First-principles data

F on O's site in a stack of amorphous SiO2 between TaN(001) electrodes with 4.0 more O per nm², 9.2 Å from the electrode's outer plane at interface 1, in the amorphous SiO2, at a site bonded to 2 Si, 8.0×10¹³ per cm² | DFT-r2SCAN (remark: one site in one model; a lone defect's would differ; not checked against measurements) | formation energy at the electrode's Fermi level (against F2 molecules and O2 molecules): 2.03 eV
(0001)-oriented wurtzite-type AlN between Ru(0001) electrodes at zero bias, thickness 16 cation planes, hcp Ru electrodes strained to the film's lattice, abrupt monodomain model | TASK on r²SCAN+rVV10 geometries (remark: not checked against measurements; sensitive to the k-mesh) | out-of-plane electric field in the film (negative if it opposes the polarization): 0.3 MV/cm
oxygen-modified β-Si3N4(10-10) (formerly bare, 2 N substituted by 3 O, 3.0 per nm²), recoil ejection of Si from the surface, 0 K, 1.32 nm² cell, one trajectory: Si kicked outward along the normal with 22.08 eV, 1 Si-N and 3 Si-O bonds to the surface, 1.04 Å below the topmost atom | r²SCAN molecular dynamics | kinetic energy of the Si along the normal (at 42.68 fs): 3.50 eV | kinetic energy of the Si along the normal (at 54.22 fs): 2.38 eV | kinetic energy of the Si along the normal (at 67.65 fs): 1.78 eV | kinetic energy of the Si along the normal (at 82.33 fs): 1.53 eV
amorphous HfO2/monolayer WSe2 stack, O atom (bonded to 1 H at 0.96 Å and 2 Hf at 2.07 to 2.19 Å; 2.6 Å from the defect's centre; 1.6 Å into the amorphous HfO2 from the interface) at interstitial H (charge -1; 1.2 Å into the amorphous HfO2 from the interface) in a stack | PBEsol ΔSCF on HSE06+D3(BJ) geometries (remark: atoms' shifts narrowly missed their lab check; one small model of the interface) | core-level O 1s binding-energy shift (relative to the mean line inside the amorphous HfO2 without the defect): 0.88 eV | initial-state part of the O 1s shift (relative to the mean line inside the amorphous HfO2 without the defect): 0.12 eV | final-state (screening) part of the O 1s shift (relative to the mean line inside the amorphous HfO2 without the defect): 0.76 eV
amorphous GaZnO_x (Ga/Zn = 2/1), Ga atom (bonded to 4 O; 3.12 Å from the defect) at an O vacancy (charge +2; the missing O was bonded to 3 Ga; nearest metals Ga at 2.0 Å, Ga at 2.5 Å, Ga at 3.1 Å, Ga at 3.5 Å and Ga at 3.5 Å) | LAK on r²SCAN geometries (remark: such values missed their lab check; a learned potential made the glass) | quadrupole coupling C_Q of ⁷¹Ga: 23.6 MHz
Si [Fd-3m], Ge on Si's site at the perfect 60° dislocation, Burgers vector 1/2⟨110⟩, line along ⟨110⟩, glide plane (111), core structure: glide set, with a 5/7 ring and its core atoms paired along the line, one defect per 15.4 Å of line | dielectric-dependent r²SCAN hybrid on r²SCAN geometries (remark: the same calculation in r2SCAN missed its lab check) | binding energy to the dislocation (positive if they attract, charge 0): 0.16 eV
amorphous GaZnO_x (Ga/Zn = 5/1), Ga atom (bonded to 4 O; 3.60 Å from the defect) at an O vacancy (charge +2; the missing O was bonded to 3 Ga; nearest metals Ga at 1.9 Å, Ga at 2.8 Å, Ga at 2.9 Å, Ga at 3.1 Å and Ga at 3.6 Å) | LAK on r²SCAN geometries (remark: such values missed their lab check; a learned potential made the glass; includes a lasting rearrangement of the glass) | quadrupole coupling C_Q of ⁷¹Ga: -15.9 MHz
rutile (O2Ti), Fe_Ti, net spin moment: 4 μB for charge 0, 5 μB for charge -1 | HISS (remark: a lower electronic state was found; depends on the cell's size; such values missed their lab check) | vertical emission energy if radiative (electron capture at charge 0): 2.00 eV
amorphous 1:3:2 indium-gallium-zinc oxide, Ga atom (bonded to 4 O; 2.67 Å from the defect) at interstitial H (charge -1; as a hydroxyl; nearest metals Zn at 2.6 Å, Zn at 2.7 Å, Ga at 2.7 Å, In at 2.8 Å and Ga at 2.9 Å) | LAK on r²SCAN geometries (remark: such values missed their lab check; a learned potential made the glass; metals trap two of the electrons, and in HSE06 such forms are almost never as stable as charge +1) | quadrupole coupling C_Q of ⁷¹Ga: 13.5 MHz
ferroelectric LiO3Ta, Pd_i | DFT-r2SCAN (remark: the guest may have taken a host atom's site) | distance from the Pd atom to its nearest neighbour, O (charge +4): 1.99 Å | distance from the Pd atom to its nearest neighbour, O (charge +3): 2.04 Å | distance from the Pd atom to its nearest neighbour, O (charge +2): 2.17 Å | distance from the Pd atom to its nearest neighbour, O (charge +1): 2.12 Å | distance from the Pd atom to its nearest neighbour, O (charge 0): 2.05 Å
In2O3 (Ia-3) doped with bromine to 4.8×10²⁰ cm⁻³ (1.04% of the oxygen sites), non-SOC calculation, ordered array of neutral impurities, host at its undoped r2SCAN lattice constants | LAK on r²SCAN geometries (remark: not checked against measurements) | Fermi level above the conduction band edge (undoped host with as many electrons in jellium): 0.814 eV
anatase TiO2 with 2 Sc for Ti and 1 Mo for Ti in 16 formula units, lowest arrangement found, stress-free, space group P-4m2 | r²SCAN+rVV10 (remark: not checked against measurements) | shortest lattice constant: 3.796 Å | middle lattice constant: 3.796 Å | longest lattice constant: 9.673 Å | volume per formula unit: 34.85 Å³ | largest displacement from an ideal site: 0.13 Å
decomposition of Al(CH3)2Cl* to Al(CH3)2* + Cl* over Al/Ir-terminated IrAl(110) in the presence of coadsorbed PF3 (2.9 nm⁻²), A = 1.02 nm² | rev-vdW-DF2 (remark: this method missed its lab check on clean surfaces' barriers; no saddle was found on the path) | energy of the proposed path's top relative to the gas-phase reactant: -1.24 eV
NiAl(110) with 1.1 Br per nm² on its terrace, etch step *Ni + *Br → NiBr(g) (the Ni is an adatom, and takes Br from the terrace), 0.92 nm² cell | r²SCAN+rVV10 (remark: another form of the site takes a further ligand with no barrier) | zero-point correction to the activation barrier: -0.01 eV
HfS2 (P-3m1) with 4.17% of the Hf sites occupied by V (6.2×10²⁰ cm⁻³), layered bulk crystal, periodic neutral dopants, pristine r2SCAN+rVV10 cell, no SOC | TASK on r²SCAN+rVV10 geometries (remark: not checked against measurements) | mean energy of the second-lowest minority-spin V d level in the conduction band (above the valence band edge): 3.40 eV | bottom of the second-lowest minority-spin V d level in the conduction band (above the valence band edge): 3.25 eV | top of the second-lowest minority-spin V d level in the conduction band (above the valence band edge): 3.84 eV | filling of the second-lowest minority-spin V d level in the conduction band: 0.0 % | share on V of the second-lowest minority-spin V d level in the conduction band: 44 %
Co [Fm-3m], foreign Cu atom on the (111) crystal face, Cu adsorbed against a close-packed step (type B, triangular microfacet), adatom spacing 7.3 Å along the step, unreconstructed vicinal (332) with 11.3 Å terraces | r²SCAN+rVV10 on rescaled PBEsol geometries | magnetic moment of Cu: 0.0 μB